As vacancy near the Al2O3/Ga-terminated GaAs(001) interface, d = 1.7 Å into GaAs, measured from interface 1 (Al2O3 on the upper, cation-terminated (001) face of GaAs) / HISS (remark: one site in one model; a metastable level in HSE06; the defect moves or rebonds away from this site; includes a wider rearrangement of the stack; the same calculation in HSE06 missed its lab check) / E(0/-1) − E_V, with E_V of GaAs: 1.13 eV
Ti2CN [I4_1/amd], antimony-for-nitrogen substitution (SbN), atomically ordered alloy / DFT (r2SCAN) (remark: not checked against measurements) / Sb impurity formation energy, referenced to bulk Sb and N2: 10.08 eV
HfZrO4 [P-1], interstitial Co, an ordered alloy / DFT (r2SCAN) (remark: this charge state isn't settled) / d_min(Co–O), q = +1: 2.00 Å
hydroxylated anatase TiO2(001) surface with a terminal OH density of 4.7 nm⁻², reaction O-H* + ZrCl4 → O-ZrCl3* + HCl (first ligand exchange), periodic surface cell, 1.28 nm² / ωB97M-V//r²SCAN+rVV10 (remark: not checked against measurements) / reactant adsorption energy (negative if bound): -1.59 eV / energy of reaction between isolated reactants and isolated products: -0.77 eV / best-site reaction energy including product desorption, from separated reactants to separated products (best of the sites found): -0.91 eV
threefold-coordinated P bonded to two N and one O, in place of a Si dangling bond, near the Si2N2O/Si(001) interface, 3.5 angstroms inside the Si2N2O (amorphous) from interface 1 / HISS (remark: one site in one model; not checked against measurements) / passivation reaction energy (negative if exothermic) exchanging atoms with black P and Si (Fermi level at mid-gap of Si): 0.15 eV
NiSi(010) surface step CH3N(ad) → CH3(ad) + N(ad) (Ni/Si-terminated, cell edges b < a < c) / harmonic transition-state theory on r²SCAN+rVV10//rev-vdW-DF2 (remark: the same calculation in rev-vdW-DF2 missed its lab check on barriers) / log10 of the forward rate coefficient in s⁻¹ at 200 °C: -5.3 / log10 of the forward rate coefficient in s⁻¹ at 300 °C: -2.1 / log10 of the forward rate coefficient in s⁻¹ at 400 °C: 0.2 / log10 of the reverse rate constant in s⁻¹ at 300 °C, per site at unit coverages: -7.8
α-cristobalite SiO2(101) with 4.9 Q³ silanols/nm², Al atom (bonded to 3 I, and to O of the surface) of intact adsorbed AlI3, θ = 0.61 nm⁻² / PBEsol ΔSCF on r²SCAN+rVV10 geometries (remark: not checked against measurements) / Al 2p3/2 BE shift from Al with 3 bonded I neighbors in AlI3 vapor: -0.84 eV
cubic diamond (carbon), germanium–aluminum complex (GeC–AlC), energetically preferred configuration in each charge state / DD-r²SCAN (remark: the pair may not be bound) / charge-state -1 relaxation volume, Fermi level pinned to the valence band edge: 20.8 Å3 / relaxation volume in charge state -1 with the Fermi level at the conduction band minimum: 20.0 Å3 / rate of change of the formation energy with equibiaxial tensile strain in (001), charge -1, Fermi level at the top of the valence band: -1089 meV/% / lowest slope of formation energy vs. tensile strain among defect orientations, uniaxial stress along [110], charge -1, Fermi level at the valence band maximum: -581 meV/% / upper limit over orientations of the formation energy vs. tensile strain slope, uniaxial stress along [110], charge -1, Fermi energy at the valence band edge: -497 meV/%